Calculated properties

ωB97M-V//ωB97X-D3(BJ) run on metathesis reaction Rh(CH2CHCH2)3 + SiH(CH3)3 → RhH(CH2CHCH2)2 + Si(CH2CHCH2)(CH3)3 in the gas phase finished: ratio of the Eckart tunneling-corrected to the uncorrected rate constant for the highest TS at 100 °C = 1, ratio of the Eckart tunneling-corrected to the uncorrected rate constant for the highest TS at 200 °C = 1, ratio of the Eckart tunneling-corrected to the uncorrected rate constant for the highest TS at 300 °C = 1, ratio of the Eckart tunneling-corrected to the uncorrected rate constant for the highest TS at 400 °C = 1
LAK on r2SCAN geometries run on amorphous InGaZnO4 of low density (5.24 g/cm³), O atom (neighbours Ga at 1.81 Å (which has 4 O), Zn at 1.99 Å (3 O), In at 2.11 Å (5 O); 3.18 Å from the defect) at an O vacancy holding one H (charge 0; as H on metal; the missing O was bonded to 1 Ga and 2 Zn; nearest metals Ga at 1.7 Å, Zn at 1.8 Å, Zn at 1.8 Å, In at 3.1 Å and Zn at 3.5 Å) (remark: a learned potential made the glass; it may ionize in a larger cell; this form is never the stable one in HSE06) finished: atomic s spin population ρ_s in the PAW sphere = 0.007 electrons, p-projected spin density integrated over the atomic PAW sphere = 0.044 electrons
PW6B95-D3(BJ)//ωB97X-D3(BJ) run on gas-phase conversion of SiH3N(CH3)2 to SiH2IN(CH3)2 via protonolysis by HI with release of H2 finished: molar reaction enthalpy Δ_rH at T = 298 K = -89.3 kJ mol⁻¹
RPBE on r2SCAN geometries run on interstitial Mo in amorphous W50Si20N30, relaxed from the largest voids, mean over sites (remark: the same calculation in r2SCAN missed its lab check; a learned potential made the glass; the glass settled further at some sites; some hops end in hardly any well; single hops understate the barrier to diffusion) finished: E_m of the easiest single hop = 1.40 eV, solution energy at the saddle point of the lowest-barrier hop, relative to bulk Mo = 1.85 eV
PBEsol on rescaled r2SCAN geometries run on TaP (I41md, no. 109), self-supporting film (orientation (112), thickness 0.65 nm), 6 atomic layers, unlike faces with the top one Ta-terminated, 300 K, current along [11-1] (remark: not checked against measurements; functionals differ widely on its moments) finished: G_ball/W (ΔE_F = -0.2 eV) = 3.41 G₀/nm, G_ball/W (ΔE_F = -0.1 eV) = 3.71 G₀/nm, G_ball/W (ΔE_F = +0.1 eV) = 3.13 G₀/nm, G_ball/W (ΔE_F = +0.2 eV) = 2.98 G₀/nm
r2SCAN+rVV10//rev-vdW-DF2 run on reaction Ni(CH2CHCH2)(Cp)* → Ni(CH2CCH2)(Cp)* + H* on Ni-terminated δ-Ni2Si(100) (axes b < a < c) (remark: this method puts whole depositions too far uphill) finished: energy of reaction with all species adsorbed separately = 0.47 eV
r2SCAN+rVV10//rev-vdW-DF2 run on IrCp(CO) adsorbed on Ir(211) (remark: the same calculation in rev-vdW-DF2 missed its lab check) finished: ΔE_form (ref. Ir(s), CH4(g), H2O(g), H2(g)) = 4.89 eV
RPBE ΔSCF on r2SCAN+rVV10 geometries run on bare Co(0001), surface Co atom (bonded to H and 9 Co, and to Si of the adsorbate; 0.1 Å above the adsorbate-free surface's top heavy atom; one of 2 alike) beside reacted SiH2Cl2 (split into Cl2Si (on Co) and 2 × H (on Co)), coverage 1.19 per nm² (remark: its lab check passed, but had no case like this; its calibration, in a metal, may not carry over; other products may be lower; about the mean of a spin-split line) finished: binding energy E_b of the cobalt 2p3/2 level with respect to the Fermi energy after calibration to one experimental line = 778.33 eV
transition-state theory on HSE06-D3(BJ)//r2SCAN+rVV10 run on otherwise passivated Si(110):H surface, reaction BH2* + H* → BH* + H2(g) (elimination from an adsorbed fragment; the group's H leaves with the other site's H, and its B atom bonds to that site) at two bonded surface atoms (Si-BH2 and Si-H), 1.25 nm² cell (remark: not checked against measurements; an unconfirmed saddle) finished: log10 of the barrier-crossing rate constant (k in s⁻¹) at 400 °C = -0.6, log10 of the barrier-crossing rate constant (k in s⁻¹) at 600 °C = 2.9, log10 of the barrier-crossing rate constant (k in s⁻¹) at 800 °C = 5.1, log10 of the barrier-crossing rate constant (k in s⁻¹) at 1000 °C = 6.6
r2SCAN+rVV10 run on α-cristobalite SiO2(101) with 4.9 single silanols per nm², reaction O-Co(C5H5)* + H2O → O-Co(OH)* + CpH (co-reactant's ligand exchange; following O-H* + CoCp2 → O-Co(C5H5)* + CpH; the grafted Co is bonded to one O and one OH of the surface), 1.63 nm² cell (remark: the reference surface isn't in its lowest form; the reference surface relaxed to a lower form) finished: Co-O bond length of the newly formed bond in the product = 1.78 angstrom
scalar-relativistic LDA run on isolated neutral Te–La atom pair, lowest electronic state found, head-on collision, by centre-of-mass energy (remark: not checked against measurements) finished: apsis of the collision at 1000 eV = 0.744 angstrom, apsis of the collision at 3000 eV = 0.536 angstrom
RPBE//r2SCAN+rVV10 run on bare W(110) slab, reaction C2H5S* → C2H4 + SH* at a full inhibitor layer of diethyl sulfide (bound by Et2S → C2H5S* + C2H5*; 2.7 per nm²), 1.48 nm² cell (remark: r2SCAN+rVV10 missed its lab check on layers' densities and losses; a higher saddle may lie on the way) finished: activation barrier = 1.58 eV